Simulation summary

C<sub>6</sub>H<sub>16</sub>Al<sub>2</sub>Cl<sub>4</sub>N<sub>2</sub> (P-1, no. 2) | DFT-LDA | calculated smallest direct gap: 5.437 eV
CoCu (Pm-3m, no. 221) | optB88-vdW | electronic density of states near the Fermi level (within about 0.2 eV): 0.968 states/eV per atom | average band velocity magnitude at E<sub>F</sub>: 3.017 10⁵ m/s | electron spin polarization in an energy window around E<sub>F</sub>: -70.61 % | max. atomic spin moment m<sub>s</sub>: 1.407 μB